- ordered SnSe₀.₇₅Te₀.₂₅ in Pm: evGW0@r2SCAN calculated band gap 0.76 eV
- HgGeTe in Pmn2₁: TASK calculated band gap 0.00 eV
- Sc2InS in R-3m, -1.5% uniaxial strain along [1-100]: MS0 calculated band gap 0.00 eV
- KCoBa₂N in P4/mmm: DFT-r2SCAN calculated band gap 0.00 eV
- As₃N₅ in C2/c, at 15 GPa: HSE12 calculated band gap 3.26 eV
- ZrCr₂S₄ in C2/m, antiferromagnetic order between adjacent (100) planes: DFT-HSE06 calculated band gap 0.00 eV
- AgPdSn in F-43m: WC calculated band gap 0.00 eV
- CoNbTaTi in F4̄3m: r2SCAN+SOC calculated band gap 0.00 eV
- Zn₄Co₃Fe in P4/mmm: DFT-r2SCAN calculated band gap 0.00 eV
- ordered Hf₀.₅Zr₀.₅V₂ in Cm: DFT-HSE06 calculated band gap 0.00 eV
- MgBeCd4Se6 in P3m1, on the lattice of MgBeZn4Se6: DFT-HSE06 calculated band gap 2.21 eV
- perovskite yttrium orthoscandate: AM05 calculated band gap 4.42 eV; vs experiment: YScO3 (phase not stated): band gap = 5.8 eV (film, co-sputtered on Ge)